First-principles data

With HSE06 (partly with r²SCAN force constants) + T-matrix and Boltzmann transport, we obtain for interstitial Fe in diamond cubic Si (Fd-3m) (neutral, 2 unpaired electrons, 1e20 defects/cm³) (remark: the same calculation in r2SCAN missed its lab check; leaves out scattering by the defect's spin or reorientation; from a small supercell, whose images affect the defect strongly) a 300 K lattice thermal conductivity with phonon MFPs boundary-limited to 20 nm of 14.2 W m⁻¹ K⁻¹, a 300 K lattice thermal conductivity with phonon MFPs boundary-limited to 100 nm of 27.9 W m⁻¹ K⁻¹ and a 300 K lattice thermal conductivity with phonon MFPs boundary-limited to 1000 nm of 46.8 W m⁻¹ K⁻¹. With r²SCAN + T-matrix and Boltzmann transport, we obtain for H_N in wurtzite AlN (charge +2, no free-carrier scattering, 1e20 defects/cm³, averaged over directions) (remark: this method missed its lab check on dopants that give free carriers) a lattice thermal conductivity κL at room temperature in the mass-only approximation for defect scattering of 325 W m⁻¹ K⁻¹. With PBEsol (partly with r²SCAN force constants) + T-matrix and Boltzmann transport, we obtain for As_C in 4H-CSi (P6_3mc) (4H polytype, hexagonal (h) C site, charge +1, no free-carrier scattering, averaged over directions) (remark: the same calculation in r2SCAN missed its lab check on dopants that give free carriers; the defect's scattering is probably a little low) a kL (300 K, defect conc. 1e17 cm⁻³) of 422 W m⁻¹ K⁻¹, a phonon heat conductivity for 1 × 10¹⁸ defects per cubic centimetre at room temperature of 400 W m⁻¹ K⁻¹, a phonon thermal conductivity at room temperature and a defect density of 1 × 10¹⁹ cm⁻³ of 315 W m⁻¹ K⁻¹ and a phonon thermal conductivity at room temperature and a defect density of 1 × 10²⁰ cm⁻³ of 174 W m⁻¹ K⁻¹. Calculations on Nb_Zn in zinc indium gallium oxide (ZnInGaO4) (R3m) (ordered model, charge +3, no free-carrier scattering, 1e20 defects/cm³, averaged over directions) with PBEsol (partly with r²SCAN force constants) + T-matrix and Boltzmann transport (remark: the same calculation in r2SCAN missed its lab check on dopants that give free carriers; the defect's scattering is probably a little low; the real, disordered material conducts heat much less well) yield a lattice thermal conductivity κL at room temperature including only the force-constant perturbation of the defect of 17.2 W m⁻¹ K⁻¹. With HSE06 (partly with r²SCAN force constants) + T-matrix and Boltzmann transport, we obtain for C_Ga in cubic AsGa (neutral, 1 unpaired electron) (remark: the same calculation in r2SCAN missed its lab check; leaves out scattering by the defect's spin or reorientation; the change in the bonds probably reaches beyond the atoms calculated; from a small supercell, whose images affect the defect strongly) a kL (300 K, defect conc. 1e17 cm⁻³) of 46.2 W m⁻¹ K⁻¹, a phonon heat conductivity for 1 × 10¹⁸ defects per cubic centimetre at room temperature of 45.8 W m⁻¹ K⁻¹, a phonon thermal conductivity at room temperature and a defect density of 1 × 10¹⁹ cm⁻³ of 42.8 W m⁻¹ K⁻¹, a phonon thermal conductivity at room temperature and a defect density of 1 × 10²⁰ cm⁻³ of 28.6 W m⁻¹ K⁻¹ and a κph (T = 300 K, n_def = 1 × 10²¹ cm⁻³) of 11.4 W m⁻¹ K⁻¹. With r²SCAN + T-matrix and Boltzmann transport, we obtain for Sn_Hf in monoclinic HfO2 (charge -2, no free-carrier scattering, 1e20 defects/cm³, averaged over directions) (remark: this method missed its lab check on dopants that give free carriers; the defect's scattering is probably a little low; the host's anharmonic force constants fit less well than usual) a 300 K lattice thermal conductivity with phonon MFPs boundary-limited to 20 nm of 4.73 W m⁻¹ K⁻¹, a 300 K lattice thermal conductivity with phonon MFPs boundary-limited to 100 nm of 7.05 W m⁻¹ K⁻¹ and a 300 K lattice thermal conductivity with phonon MFPs boundary-limited to 1000 nm of 9.64 W m⁻¹ K⁻¹. Calculations on Sn_Al in α-Al2O3 (charge +1, no free-carrier scattering, 1e20 defects/cm³) with r²SCAN + T-matrix and Boltzmann transport (remark: this method missed its lab check on dopants that give free carriers; the defect's scattering is probably a little low) yield a κ_lat perpendicular to c at room temperature of 29.1 W m⁻¹ K⁻¹ and a phonon thermal conductivity parallel to the c-axis at room temperature of 29.8 W m⁻¹ K⁻¹. With PBEsol (partly with r²SCAN force constants) + T-matrix and Boltzmann transport, we obtain for Ag_Ga in wurtzite GaN (charge -2, no free-carrier scattering, 1e20 defects/cm³) (remark: the same calculation in r2SCAN missed its lab check on dopants that give free carriers; the defect's scattering is probably a little low) a κ_lat perpendicular to c at room temperature of 88.9 W m⁻¹ K⁻¹ and a phonon thermal conductivity parallel to the c-axis at room temperature of 86.7 W m⁻¹ K⁻¹. With PBEsol (partly with r²SCAN force constants) + T-matrix and Boltzmann transport, we obtain for V on Mg's site in MgO (Fm-3m) (neutral, 3 unpaired electrons, 1e20 defects/cm³) (remark: the same calculation in r2SCAN missed its lab check; leaves out scattering by the defect's spin or reorientation) a lattice thermal conductivity κL at room temperature in the mass-only approximation for defect scattering of 48.0 W m⁻¹ K⁻¹ and a lattice thermal conductivity κL at room temperature including only the force-constant perturbation of the defect of 52.0 W m⁻¹ K⁻¹. With HSE06 (partly with r²SCAN force constants) + T-matrix and Boltzmann transport, we obtain for Hf on Ge's site in rutile GeO2 (P42/mnm) (neutral, 1e20 defects/cm³, averaged over directions) (remark: the same calculation in r2SCAN missed its lab check) a lattice thermal conductivity κL at room temperature in the mass-only approximation for defect scattering of 41.3 W m⁻¹ K⁻¹ and a lattice thermal conductivity κL at room temperature including only the force-constant perturbation of the defect of 45.1 W m⁻¹ K⁻¹. With r²SCAN + T-matrix and Boltzmann transport, we obtain for As on Ga's site in zinc-blende GaP (F-43m) (charge +2, no free-carrier scattering, 1e20 defects/cm³) (remark: this method missed its lab check on dopants that give free carriers) a lattice thermal conductivity κL at room temperature in the mass-only approximation for defect scattering of 103 W m⁻¹ K⁻¹. With PBEsol (partly with r²SCAN force constants) + T-matrix and Boltzmann transport, we obtain for a vacancy on C's site in C (Fd-3m) (charge +2, no free-carrier scattering, 1e20 defects/cm³) (remark: the same calculation in r2SCAN missed its lab check on dopants that give free carriers; from a small supercell, whose images affect the defect strongly; a lower structure may have been missed; this charge state may not be the stable one) a 300 K lattice thermal conductivity with phonon MFPs boundary-limited to 20 nm of 59.2 W m⁻¹ K⁻¹, a 300 K lattice thermal conductivity with phonon MFPs boundary-limited to 100 nm of 146 W m⁻¹ K⁻¹ and a 300 K lattice thermal conductivity with phonon MFPs boundary-limited to 1000 nm of 297 W m⁻¹ K⁻¹.